Computed values

Within hybrid DFT (HSE06), interstitial Y in diamond cubic Si [Fd-3m] (charge +2, spin 1/2, about C3v symmetry) is found to have a combined contribution of all silicon atoms to the net spin magnetisation of 0.81 electrons and a combined contribution of all yttrium atoms to the net spin magnetisation of 0.19 electrons.